HSE06 hybrid DFT gives Bi₂AgPO₆ (P2/m) (remark: doubtful: the cell and its end members may not have kept one structure) an energy of mixing from AgBi3O6 and AgP3O6 in the P2/m structure of 456.2 meV/atom.